Relaxed structures from a DFT study of the aqueous cleavage of the Si-O bond of Si(CH=CH2)(CH3)2-OSiH3 (a cluster model of a silylated oxide or low-k film) by OH⁻; 3 further explicit waters

They can include metastable forms and fragments. Learned potentials proposed many of the starting structures.

The reactants' complex (4 C, 19 H, 5 O and 2 Si atoms, charge -1, singlet), relaxed in B3LYP-D4 in a continuum of water:
30
pbc="F F F"
C 2.056 -0.638 -1.546
C 1.997 -0.187 -0.281
Si 0.866 1.171 0.312
C 1.86 2.513 1.136
C -0.2 1.82 -1.061
O -0.151 0.507 1.47
Si -0.027 -0.258 2.925
O -1.58 -1.208 -3.227
O -2.917 0.22 0.563
O -2.414 -1.921 -0.864
O -0.164 -2.834 0.111
H 2.748 -1.43 -1.854
H 1.414 -0.229 -2.335
H 2.678 -0.643 0.453
H 2.473 2.103 1.956
H 1.199 3.288 1.557
H 2.539 2.993 0.412
H -0.776 1.015 -1.543
H -0.911 2.568 -0.673
H 0.422 2.307 -1.829
H -1.25 -1.065 3.132
H 0.091 0.744 4.013
H 1.168 -1.137 2.951
H -3.106 -2.598 -0.892
H -0.741 -0.759 -3.047
H -2.024 0.438 0.883
H -1.919 -1.496 -2.311
H -2.773 -0.62 0.016
H 0.487 -2.171 -0.168
H -1.047 -2.496 -0.261

The products' complex (4 C, 19 H, 5 O and 2 Si atoms, charge -1, singlet), relaxed in B3LYP-D4 in a continuum of water:
30
pbc="F F F"
C -3.049 0.555 -0.336
C -1.952 0.465 -1.109
Si -0.342 1.376 -0.819
C -0.04 2.551 -2.234
C -0.392 2.253 0.826
O 1.219 -1.221 1.227
Si 1.933 -0.644 2.552
O 1.838 -3.398 -0.107
O 0.968 -2.024 -2.416
O 0.912 0.282 -0.846
O -1.352 -1.928 1.294
H -3.071 1.182 0.564
H -3.974 0.011 -0.562
H -2.012 -0.186 -1.995
H 0.919 3.081 -2.106
H -0.007 2.009 -3.194
H -0.843 3.304 -2.296
H -1.193 3.01 0.85
H 0.566 2.764 1.015
H -0.569 1.544 1.651
H 2.987 -1.564 3.083
H 2.606 0.671 2.312
H 0.97 -0.419 3.674
H 1.228 -4.087 0.195
H 1.26 -2.612 -1.685
H 0.907 -1.147 -1.975
H 1.038 -0.292 -0.014
H 1.622 -2.593 0.457
H -1.785 -1.29 0.704
H -0.39 -1.654 1.287

An intermediate (4 C, 19 H, 5 O and 2 Si atoms, charge -1, singlet), relaxed in B3LYP-D4 in a continuum of water:
30
pbc="F F F"
C -3.335 0.074 -0.242
C -2.333 -0.748 0.108
Si -0.506 -0.447 -0.231
C 0.72 -1.756 0.371
C -0.102 1.238 -0.998
O -0.284 0.364 1.54
Si -1.299 1.154 2.52
O 1.937 -0.934 -2.782
O -0.554 -1.285 -1.89
O 3.552 0.364 -0.853
O 2.24 1.243 1.509
H -3.148 1.021 -0.764
H -4.387 -0.147 -0.025
H -2.606 -1.676 0.634
H 0.307 -2.242 1.27
H 1.673 -1.297 0.674
H 0.933 -2.534 -0.376
H -0.487 1.328 -2.026
H 0.99 1.371 -1.047
H -0.504 2.069 -0.4
H -2.064 2.246 1.848
H -2.305 0.266 3.172
H -0.519 1.798 3.619
H 2.307 -1.816 -2.938
H -1.16 -0.837 -2.498
H 1.299 0.906 1.556
H 0.992 -1.098 -2.485
H 2.924 -0.084 -1.462
H 3.028 0.625 -0.064
H 2.689 0.836 2.264
